Calculated properties

Crystal  Case  Theory  Remark  Reaction energy, ΔE [eV]
O-vacancy defect near the interface of an amorphous Y2O3 film on amorphous SiO2  1.3 Å into the amorphous Y2O3 from interface 1, total charge 0, reaction: among the atoms of the O vacancy + H2, a step that breaks Y-O, Y-H, Y-O and Y-H and forms Y-H, Y-O, Y-H and Y-H  r2SCAN  one path at one site in one model; an end point may not be fully relaxed; the path dips below its end; not checked against measurements  0.08
dangling bond on a Ga atom back-bonded to two As and one O, near the interface between Al2O3 and GaAs(001) terminated by Ga  0.8 Å into the GaAs from interface 1, the upper cation-terminated (001) face of GaAs against Al2O3, total charge 0, reaction: among the atoms of Ga-H + H′2, a step that breaks Al-H and H-H and forms Ga-H and H-H  HISS  one path at one site in one model; the start was held apart, and is no minimum; not checked against measurements  -1.03
a Ga dangling bond (backed by two As and one O) near the interface of Al2O3 on cation-terminated In0.5Ga0.5As(001)  0.5 Å into the In0.5Ga0.5As from interface 1, the upper cation-terminated (001) face of In0.5Ga0.5As against Al2O3, total charge 0, reaction: among the atoms of Ga-H + HCl, a step that breaks Cl-H and forms In-Cl, Al-O and H-H  HSE06  one path at one site in one model; the H2 is bound to the site; an end point may not be fully relaxed; the products have a lower arrangement; not checked against measurements  -0.04
an O vacancy near the interface of HfO2 on GaN(0001)  4.8 Å into the amorphous HfO2 from interface 1, the Ga face, (0001), of GaN against HfO2, total charge +1, reaction: H in the O vacancy → the vacancy + H on a nearby anion  HSE06  one path at one site in one model; not checked against measurements  2.05